hydroxylated monoclinic HfO2(-111), with 2.3 terminal OH and 2.3 bridging OH per nm², surface Hf atom (bonded to 6 O, and to N of the adsorbate; 1.8 Å below the adsorbate-free surface's top heavy atom) beside intact adsorbed MeNH2, coverage 0.76 per nm²; HSE06 ΔSCF on r2SCAN+rVV10 geometries (remark: its lab check passed, but had no case like this; less sure for a transition metal in a compound); XPS chemical shift of Hf 4f7/2 from the substrate component: 0.09 eV